When the (001) surface of FeB (space group Cmcm) (ending in FeB over FeB) is calculated with r2SCAN, the tensile surface stress averaged over directions is 3.6 N/m.